Within harmonic transition-state theory on RPBE//rev-vdW-DF2, the Ni(PF3)4* → Ni(PF3)3* + PF3* step on a mixed Al/Ni-terminated NiAl(110) slab carrying 4.9 co-adsorbed Al(CH3) per nm² (slab cell with a surface area of 1.64 nm²) (remark: any barrier to entering the layer is left out; only an estimate, as no saddle converged) is found to have a log10 of the reaction probability per collision from the gas (300 °C, if the layer doesn't block it) of -25.0.